Calculated properties

Task: estimate the LAK on r2SCAN geometries result for an In atom (bonded to 5 O and 1 H; to 6 O without the defect; 2.27 Å from the defect) at an O vacancy holding one H (charge -1; as H on metal; the missing O was bonded to 3 In and 1 Zn; nearest metals In at 2.0 Å, Zn at 2.4 Å, In at 2.4 Å, In at 2.5 Å and Zn at 2.9 Å) in amorphous In-Ga-Zn oxide (In:Ga:Zn = 2:1:3) (remark: such values missed their lab check, which had only other elements; a learned potential made the glass; metals trap two of the electrons, and in HSE06 such forms are almost never as stable as charge +1; includes a lasting rearrangement of the glass).
Answer: ¹¹⁵In quadrupole coupling C_Q (eQV_zz/h) -178 MHz

Q: What does r2SCAN on r2SCAN+rVV10 geometries give for adsorbed atomic H on TiN(111) with a complete NH monolayer at the would-be N positions (coverage 1.08 per nm²) (remark: an idealized termination)?
A: The WF after adsorption is 2.32 eV.

Q: What does HSE06 give for oxygen vacancy in amorphous indium–tungsten–zinc oxide (In:W:Zn atomic ratio 3:1:2) (mean over sites, Fermi level at the conduction band minimum, against ½O2) (remark: a learned potential made the glass; not checked against measurements; single trapped electrons weren't searched, and may be lower in hybrids)?
A: The E_f (q = +2) is 3.78 eV.

Task: estimate the r2SCAN+rVV10 result for zb-AlN:Be,Zr with Be on 25% and Zr on 25% of cation sites (stress-free, one quasi-random Al24Be12Zr12N48 cell).
Answer: effective coordination number of N 3.8 and mean bond length at N sites 1.906 angstrom

Task: estimate the ωB97M-V/SMD//B3LYP-D4 result for the intermediate in the aqueous cleavage of the Si-N bond of Si(NH2)3-NH2 (a cluster model of silicon nitride) by HF (6 further explicit waters, etchant at 1 mol/L, associative path; at this point: adduct).
Answer: Wiberg bond index (WBI) for the Si-N bond to the departing group 0.42, intrinsic atomic orbital partial charge on the central silicon atom 1.77 e, net atomic charge of the leaving N from IAO population analysis -0.78 e and Wiberg bond index (WBI) for the new Si-F bond 0.48

Q: What does PBEsol on HSE06 geometries give for F on C's site next to Sc on Si's site in 4H-SiC in P63mc (4H polytype, charge -1, spin 1/2, on the hexagonal site of Si and the quasi-cubic site of C, about Cs symmetry, nucleus: Si with 4 C at 1.84 to 1.89 Å, 5.16 Å from the atom with the most spin, mean of 2 alike)?
A: The Voronoi spin population of the atom is 0.007 electrons.

Task: estimate the r2SCAN+rVV10 result for a top Ni atom (originally bonded to 5 F) carrying 1 py (py = pyridine) on NiF2(110) (1.20 nm² cell).
Answer: Bader atomic charge of Ni 1.43 e, total ligand charge from Bader analysis 0.16 e, outward shift of the Ni atom 0.16 angstrom, minimum bond length of the Ni atom to the surface 2.02 angstrom and number of remaining Ni–surface bonds 5

Task: estimate the PBEsol result for wurtzite GaN co-doped with Zn (16.7% of cation sites) and Sn (16.7% of cation sites) (stress-free, one quasi-random Ga32Zn8Sn8N48 cell, uniform polarization reversal through the layered hexagonal structure) (remark: the same calculation in r2SCAN+rVV10 missed its lab check; real films switch at far lower fields).
Answer: Ec,int from the path's maximum slope, forward direction 31.2 MV/cm and backward intrinsic coercive field (maximum-slope estimate from the switching path) 30.8 MV/cm

Task: estimate the r2SCAN result for Cr migration by the interstitial mechanism in α-quartz GeO2 in P3121 (path: the lowest for long-range travel along one line, charge +3) (remark: a rival form or path lies close; the supercell may bias an open shell's anisotropy; not checked against measurements).
Answer: Em(ΔV/V0 = -1.5%, hydrostatic strain) 0.717 eV, Em(ΔV/V0 = +1.5%, hydrostatic strain) 0.695 eV, diffusion barrier at -2% equibiaxial strain in the (001) plane 0.703 eV, diffusion barrier at +2% equibiaxial strain in the (001) plane 0.668 eV, lowest migration barrier over all orientations with uniaxial stress along [100] giving -1% strain 0.711 eV and lowest migration barrier over all orientations with uniaxial stress along [100] giving +1% strain 0.699 eV

Q: What does r2SCAN molecular dynamics give for the recoil ejection of AlO from the surface of initially bare Al(110), then modified (added O: 1.1 per nm²) (kick along the outward normal to the group AlO as a whole with ligands that it shared with its neighbours, which has 6 Al-Al and 2 O-Al bonds to the surface and whose Al lies 0.43 Å below the highest atom, 0.90 nm² cell at 0 K, one trajectory after a recoil of 6.105 eV)?
A: The polar emission angle of Al2O on clearing the surface is 39 deg, the lateral kinetic energy of Al2O as it clears the surface is 0.21 eV, the internal kinetic energy E_kin,int of Al2O on clearing the surface is 1.31 eV, the Ek(slab) when the Al2O gets clear of the surface is 0.20 eV and the maximum atomic displacement in the slab as the Al2O clears the surface is 0.44 angstrom.

Q: What does transition-state theory on HSE06-D3(BJ)//r2SCAN+rVV10 with a ωB97M-V cluster correction give for the reaction O-Sn(NMe2)3* + H2 → O-SnH(NMe2)2* + HNMe2 (co-reactant's ligand exchange; following O-H* + Sn(NMe2)4 → O-Sn(NMe2)3* + HNMe2; the grafted Sn is bonded to one O of the surface) on hydroxylated α-cristobalite SiO2(101) (single silanols, 4.9 OH/nm²) (1.63 nm² cell) (remark: r2SCAN+rVV10 missed its lab check on barriers)?
A: The log10 of the barrier-crossing rate in s⁻¹ per vacant site from the gas phase at 100 °C and 1 Torr is -8.7, the log10 of the barrier-crossing rate in s⁻¹ per vacant site from the gas phase at 200 °C and 1 Torr is -6.0, the log10 of the barrier-crossing rate in s⁻¹ per vacant site from the gas phase at 300 °C and 1 Torr is -4.3 and the log10 of the barrier-crossing rate in s⁻¹ per vacant site from the gas phase at 400 °C and 1 Torr is -3.1.

Task: estimate the r2SCAN result for interstitial Ir in V2AlC in P63/mmc.
Answer: μ(Ir) 0 μ_B, relaxation volume 17.8 Å3, d_min(Ir-Al) 2.25 angstrom and d_min(Ir-V) 2.48 angstrom

Task: estimate the r2SCAN result for an O atom (bonded to 1 In and 3 Zn; 3.91 Å from the defect) at an O vacancy holding one H (charge -1; as H on metal; the missing O was bonded to 1 Ga and 2 Zn; nearest metals Zn at 1.2 Å, Zn at 1.8 Å, Ga at 1.9 Å, Zn at 3.3 Å and Ga at 3.8 Å) in low-density amorphous InGaZnO4 (5.53 g/cm³) (remark: such values missed their lab check; a learned potential made the glass; it may ionize in a larger cell; metals trap two of the electrons, and in HSE06 such forms are almost never as stable as charge +1).
Answer: ¹⁷O NMR quadrupolar coupling parameter C_Q 1.78 MHz and EFG asymmetry parameter η 0.58

Task: estimate the r2SCAN+rVV10 result for a ferroelectric o-phase (Pca21) Hf0.5Zr0.5O2 (111) layer between two grounded Ru (0001) contacts (6 cation planes thick, ordered alloy, hcp Ru strained to fit the film, abrupt single-domain model, polarization counted from cubic fluorite, with Mo in place of all the outermost cations and 1 O added for each outermost cation at its top interface, polarized away from the top interface, at the interface that the polarization points toward) (remark: not checked against measurements).
Answer: interface distance d from the film's terminal cations to the electrode's first atomic layer 2.84 angstrom, buckling of the first electrode layer 0.15 angstrom, electrode Bader charge (half nearest the interface) -0.53 e/nm², average Bader charge per O atom in the film's outermost O layer -1.27 e and z(outermost O) − z(outermost cations) in the film (z pointing outward) 0.82 angstrom

Q: What does r2SCAN give for a surplus Mo atom in BPSG with three B and two P atoms per 14 Si atoms (charge +1, mean over cells) (remark: the glass is a bond-switching model; an electronic state is unsure)?
A: The Mo Bader charge, transition-state configuration of migration is 1.32 e, the N↑ − N↓ at the saddle point of migration is 4 μ_B, the nearest-neighbor distance of Mo at the transition state of migration is 1.96 angstrom and the strain energy of the amorphous host at the migration saddle point is 4.63 eV.

Q: What does DD-RSH-CAM give for Ni_{Ce} in ceria (cerium(IV) oxide) in Fm-3m, #225 (remark: this method missed its lab check on levels)?
A: The luminescence band width at room temperature for capture of an electron by the defect with charge +1 is 0.88 eV.

Q: What does TASK give for interstitial O near the interface of non-crystalline Al2O3 on β-Ga2O3(-201) (4.2 Å into the β-Ga2O3 from interface 1, bonded to 2 O at charge +2, bonded to 3 Ga at charge -2) (remark: one site in one model; shallow levels aren't counted; its depth differs with its charge)?
A: The favored defect charge state with the Fermi level at EV of β-Ga2O3 is 1 e and the thermodynamically stable charge state with Fermi level at the conduction band edge of β-Ga2O3 is -2 e.

Q: What does HSE06 on r2SCAN geometries give for an O atom (bonded to 3 Ga; 2.82 Å from the defect) at interstitial H (charge -1; as a hydroxyl; nearest metals Ga at 2.4 Å, Ga at 2.5 Å, Ga at 2.6 Å, Ga at 2.6 Å and Ga at 2.9 Å) in Ga2O3 (amorphous) (remark: such values missed their lab check; a learned potential made the glass; metals trap two of the electrons; includes a lasting rearrangement of the glass)?
A: The ¹⁷O NMR quadrupolar coupling parameter C_Q is 5.43 MHz.

Q: What does r2SCAN+rVV10 give for the antipolar Pbca phase of Hf0.5Zr0.5O2 with 6.25% Sn substitution on the cation sublattice (clamped to the polar phase's (001) plane at -2% biaxial strain, in its own lowest orientation, one quasi-random Hf15Zr15Sn2O64 cell)?
A: The effective coordination number of O is 3.4 and the mean bond length at O sites is 2.139 angstrom.

Task: estimate the LAK on r2SCAN geometries result for silicon (space group Fd-3m) with a substitutional manganese concentration of 1.5×10²¹ atoms/cm³ (3.12 at.%) (periodic array of neutral dopants, at the undoped r2SCAN lattice, no spin-orbit coupling) (remark: not checked against measurements; its carriers are neither clearly free nor bound).
Answer: doping-induced shift of the lowest level of the split conduction band edge (minority spin) -0.029 eV, minority-spin CB edge spectral weight in the lowest split component 76 %, doping-induced shift of the second-lowest level of the split conduction band edge (minority spin) 0.754 eV and spectral weight of the 2nd-lowest sublevel of the split CB edge for minority spin 10 %

Q: What does r2SCAN+rVV10//rev-vdW-DF2 give for the reaction 5 Ni(Me-amd)2(g) + 7/2 Al(CH3)3(g) → Ni5Al3(s) + 1/2 Al(Me-amd)(CH3)2(g) + 19/2 CH3CHNCH3(g) + 19/2 HCN(g) + 19/2 CH4(g) (Me-amd: N,N'-dimethylacetamidinate) (remark: this method missed its lab check, putting depositions too far uphill)?
A: The ΔE_rxn (electronic) is 3.30 eV, the ΔG_rxn (200 °C, each gas at 1 bar) is -11.56 eV, the ΔG_rxn (300 °C, each gas at 1 bar) is -14.35 eV and the ΔG_rxn (400 °C, each gas at 1 bar) is -17.10 eV.

Task: estimate the optB88-vdW//rev-vdW-DF2 result for RhCl(CO)2 adsorbed on Rh(211) precovered with 5.6 Cl per nm² (1.07 nm² cell) (remark: the same calculation in rev-vdW-DF2 missed its lab check on clean surfaces; the layer rearranges into a higher form than its reference, and a lower one may exist).
Answer: binding energy to the surface (negative if bound) -3.07 eV

Task: estimate the ωB97M-V//ωB97X-D3(BJ) result for the gas-phase protolysis RuOF4 + H2O2 → RuO(OOH)F3 + HF.
Answer: Eckart tunneling correction factor for the highest transition state at 100 °C 1.3, Eckart tunneling correction factor for the highest transition state at 200 °C 1.2, Eckart tunneling correction factor for the highest transition state at 300 °C 1.1 and Eckart tunneling correction factor for the highest transition state at 400 °C 1.1

Task: estimate the RPBE result for HBr on the bare TaC(100) surface (coverage 0.78 per nm², reacted: split into Br (on Ta) and H (on Ta), 1 Br-H bond opened).
Answer: shortest adsorbate–surface Br–Ta distance 2.61 angstrom

Task: estimate the G0W0@ωB97X-D3(BJ)//ωB97X-D3(BJ) result for gaseous TaPhF4 (name: tetrafluoro(phenyl)tantalum) (remark: not checked against measurements).
Answer: binding energy of occupied level 13, counted from the highest, with levels of like energy grouped 15.7 eV, binding energy of occupied level 14, counted from the highest, with levels of like energy grouped 16.1 eV, binding energy of occupied level 15, counted from the highest, with levels of like energy grouped 16.3 eV, binding energy of occupied level 16, counted from the highest, with levels of like energy grouped 16.4 eV, binding energy of occupied level 17, counted from the highest, with levels of like energy grouped 16.9 eV and binding energy of occupied level 18, counted from the highest, with levels of like energy grouped 17.0 eV

Task: estimate the harmonic transition-state theory on r2SCAN+rVV10//rev-vdW-DF2 result for the reaction Al(iPr-amd)(CH3)* → Al(iPr-amd)* + CH3* on Al-terminated Ni2Al3(10-11) (iPr-amd: N,N'-diisopropylacetamidinate) (remark: the same calculation in rev-vdW-DF2 missed its lab check on barriers; a much lower path may exist).
Answer: log10 of the forward rate coefficient in s⁻¹ at 200 °C 1.3, log10 of the forward rate coefficient in s⁻¹ at 300 °C 3.8, log10 of the forward rate coefficient in s⁻¹ at 400 °C 5.5 and 300 °C reverse rate constant per site at unit coverages, log10(k/s⁻¹) 6.8

Task: estimate the optB88-vdW//rev-vdW-DF2 result for cleavage of SiH2Cl2* into SiHCl2* + H* on a NbSi2(10-12) slab terminated by Si and pre-covered by 3.9 N(CH3)2 per nm² (1.53 nm² cell) (remark: the same calculation in rev-vdW-DF2 missed its lab check on clean surfaces' barriers; an adsorbed state may be short-lived; it may split as it lands; the surface itself rearranges; the layer rearranges into a higher form than its reference, and a lower one may exist; getting through the layer probably has a higher barrier).
Answer: transition-state energy relative to the adsorbed reactant 0.32 eV

Task: estimate the HSE06 on r2SCAN+rVV10 geometries result for zb-GaN:Li,Ta with Li on 12.5% and Ta on 12.5% of cation sites (stress-free, one quasi-random Ga36Li6Ta6N48 cell) (remark: not checked against measurements).
Answer: valence-band maximum relative to that of the wurtzite phase, aligned at the anions -0.37 eV and LUMO level relative to the wurtzite phase's LUMO, aligned at the anions 0.26 eV

Task: estimate the r2SCAN+rVV10 result for the etch step (*Si)2(*SiH)SiH + H2O2(g) → (*Si)(*SiH)SiH(OH) + *Si(OH) (H2O2 breaking the Si-Si back bond; doped with As; As in place of a subsurface Si, two bonds from the site) on Si(100)-(2×1), with one H on each dimer atom (1.18 nm² cell) (remark: not checked against measurements; a state is metallic, and so sensitive to the k-mesh; for very heavy doping, and the dopant's effect is uncertain by about 0.1 eV; other bonds change too).
Answer: energy of reaction (infinitely separated reactants to product) -4.21 eV

Task: estimate the r2SCAN result for a Zn atom (bonded to 4 O; 2.98 Å from the defect) at interstitial H (charge +1; as a hydroxyl; nearest metals Zn at 2.3 Å, Zn at 2.4 Å, Ga at 2.5 Å, Zn at 2.8 Å and Zn at 3.0 Å) in a-Ga-Zn-O (cation ratio Ga:Zn = 1:2) (remark: such values missed their lab check; a learned potential made the glass; the sign means little, as η is near 1).
Answer: nuclear quadrupole coupling constant C_Q of ⁶⁷Zn 26.0 MHz and EFG asymmetry parameter η 0.90

Task: estimate the HISS + one-dimensional multiphonon theory with HSE06 coupling result for B_{Si} in sinoite (disilicon dinitride oxide) (net spin 1 μB at charge 0 and 0 μB at charge -1) (remark: from an extrapolated curve; near or past the s-wave limit, so it only shows fast capture; depends on where the coupling is taken; such values missed their lab check badly, and real capture can be far faster).
Answer: σp(T = 300 K) for direct multiphonon capture of a hole at a defect of charge -1 2.6e-12 cm²

Q: What does transition-state theory with Eckart tunneling on PBE0-D3(BJ)//ωB97X-D3(BJ) give for the gas-phase reaction Hf(CH3O)(MeCp)2(CH3) + cyclo[OSiH2OSiH2OSiH2] → Hf(OSiH2OSiH2OSiH2OCH3)(MeCp)2(CH3) (second reactant: a molecular model of a siloxane ring of three Si; surface modeled: silica) (remark: not checked against measurements; overstated, as the saddle lies below the reactants)?
A: The log10 of the high-pressure-limit rate constant (cm³ molecule⁻¹ s⁻¹) at 100 °C is -18.8, the log10 of the high-pressure-limit rate constant (cm³ molecule⁻¹ s⁻¹) at 200 °C is -18.5, the log10 of the high-pressure-limit rate constant (cm³ molecule⁻¹ s⁻¹) at 300 °C is -18.3 and the log10 of the high-pressure-limit rate constant (cm³ molecule⁻¹ s⁻¹) at 400 °C is -18.1.